| Formula | Symmetry | Case | Method | Isotropic shear modulus μ (Hill approximation) [GPa] | Aggregate Young's modulus Y (VRH) [GPa] | Stiffness matrix element C11 [GPa] | Stiffness matrix element C12 [GPa] | Stiffness matrix element C44 [GPa] |
|---|---|---|---|---|---|---|---|---|
| Cs₂TlAlCl₆ | Fm3̄m, No. 225 | cell parameters taken from Cs₂TlRhCl₆ | vdW-DF2 | 9.86 | 26.67 | 59.20 | 15.44 | 5.40 |